Simulation summary

Calculations on the reaction F* + HfCp(NMe2)3 → NMe2* + Hf(C5H5)F(NMe2)2 (HfCp(NMe2)3 = (cyclopentadienyl)tris(dimethylamido)hafnium) on F-terminated amorphous HfO2 (6.7 F nm⁻²) (cell footprint 1.19 nm², gas pressure set to 10 Pa) with transition-state theory on ωB97M-V//r2SCAN+rVV10 (remark: r2SCAN+rVV10 missed its lab check on sticking probabilities; one patch of a glass that a learned potential made; the saddle may be that of another motion; the slab has a lower form) yield a log10 of the net rate per site in s⁻¹ at 150 °C, for this reaction in the absence of competing ones of -3.1, a log10 of the net rate per site in s⁻¹ at 250 °C, for this reaction in the absence of competing ones of 1.9, a log10 of the net rate per site in s⁻¹ at 350 °C, for this reaction in the absence of competing ones of 4.0 and a log10 of the net rate per site in s⁻¹ at 450 °C, for this reaction in the absence of competing ones of 3.9.